crystal  functional  d$_{TS}$(C-H), breaking bond [angstrom]  ν$_{imag}$ of the transition state (magnitude, slab frozen) [1/cm]  q$_{ads}$(TS), net Bader charge [e]  ZPE correction to the forward barrier [eV]
CHCF* → CCF* + H* on Ir(111)  rev-vdW-DF2  1.55  1010  -0.48  -0.17